Simulation summary

Crystal, Space group, Method, Nearest neighbours (La–Ru) [Å], Nearest neighbours (La–Sb) [Å]
La5Ru2Sb, No. 140, r2SCAN meta-GGA, 2.86, 3.46